First-principles data

MnFe2Al [I4/mmm, No. 139], substitutional Ag on the Mn site (AgMn), 1/8 substitution
functional: PET-OMat-S (machine-learned potential)
substitution energy: 2.33 eV

AuInBi [P3m1, No. 156], substitutional Zn on the In site (ZnIn) (site 1 of 3), 1/12 substitution
functional: PET-MAD-S 1.6 (machine-learned potential)
substitution energy: 0.19 eV

Hf5Te4 [I4/m, No. 87], substitutional Ag on the Hf site (AgHf) (13-fold site), 1/15 substitution
functional: PBEsol
substitution energy: 1.70 eV

Zn3Mo2O9 [P2_1/m, No. 11], substitutional Ge on the Zn site (GeZn) (site 2 of 3), 1/6 substitution
functional: r2SCAN
substitution energy: 2.10 eV

Cu2HfP2 [P-3m1, No. 164], substitutional Sc on the Hf site (ScHf), 1/6 substitution
functional: r²SCAN+D3(BJ)
substitution energy: -0.71 eV

CuNb2Se6, substitutional S on the Se site (SSe) (site 2 of 3) in a sheet, 1/18 substitution
functional: r2SCAN
substitution energy: -0.27 eV

CuInCrS4 [Imma, No. 74], substitutional Ag on the Cu site (AgCu), 1/4 substitution
functional: r²SCAN+rVV10
substitution energy: 0.56 eV

SrZnO2 [P3121], F substituting for O, 1 in 18
functional: SevenNet-0 (machine-learned potential)
substitution energy: -0.61 eV

CrPt6Ga [P4/mmm], Pb substituting for Ga, 1 in 4
functional: BEEF-vdW
remark: doubtful: it includes the strain energy of another functional's geometry
substitution energy: 1.59 eV

In2GaAs3 [Pm, No. 6], substitutional C on the As site (CAs) (site 3 of 6), 1/12 substitution
functional: r2SCAN
substitution energy: 3.20 eV

TiNb7 [I4/mmm, No. 139], substitutional Hf on the Nb site (HfNb) (site 1 of 3), 1/28 substitution
functional: PBEsol
substitution energy: 0.29 eV

KBe2BO3F2 [R32, No. 155], substitutional Ra on the K site (RaK), 1/4 substitution
functional: PBEsol
substitution energy: 0.99 eV

Pb4Sn3S2Te5 [P1], Li substituting for Sn (next to 3 S and 3 Te), 1 in 6
functional: HSE06
remark: doubtful: it includes the strain energy of another functional's geometry
substitution energy: -1.07 eV

LaYb3S6 [P2_1/m, No. 11], substitutional Cl on the S site (ClS) (site 1 of 6), 1/24 substitution
functional: PBEsol
substitution energy: -1.85 eV

ZrCo5 [F-43m, No. 216], substitutional Au on the Co site (AuCo) (16-fold site), 1/20 substitution
functional: PBEsol
substitution energy: -0.49 eV

La2Rh4Ge3Si [P-4m2], Au substituting for Rh (site 1 of 3), 1 in 16
functional: r2SCAN
substitution energy: 1.15 eV

Nb3S4 [P63/m], Pt substituting for Nb, 1 in 12
functional: HSE06
remark: doubtful: it includes the strain energy of another functional's geometry
substitution energy: 3.03 eV

PdIn [P6/mmm, No. 191], substitutional Mg on the In site (MgIn) (site 2 of 2), 1/18 substitution
functional: r2SCAN
remark: doubtful
substitution energy: -0.04 eV

Cs4Au3Ag [Pmm2, No. 25], substitutional Cu on the Ag site (CuAg), 1/4 substitution
functional: HSE06
remark: doubtful: it includes the strain energy of another functional's geometry
substitution energy: 0.46 eV

β1-Cu3Al [Fm-3m, No. 225], substitutional Pd on the Al site (PdAl), 1/8 substitution
functional: PBEsol
remark: doubtful
substitution energy: 0.51 eV

MgZr6N [P-1, No. 2], substitutional Hf on the Zr site (HfZr) (14-fold site), 1/18 substitution
functional: SOGGA
remark: doubtful: it includes the strain energy of another functional's geometry
substitution energy: 0.07 eV

La5Ru2Zn [Fmmm, No. 69], substitutional Ba on the La site (BaLa) (3-fold site), 1/20 substitution
functional: PET-MAD-S 1.6 (machine-learned potential)
substitution energy: 0.61 eV

CrB-type ScSi, substitutional Hf on the Sc site (HfSc), 1/14 substitution
functional: r²SCAN-L
remark: doubtful: it includes the strain energy of another functional's geometry
substitution energy: 0.18 eV

MgNiP [P6_3/mmc, No. 194], substitutional Se on the P site (SeP), 1/8 substitution
functional: HSE06
remark: doubtful: it includes the strain energy of another functional's geometry
substitution energy: -0.18 eV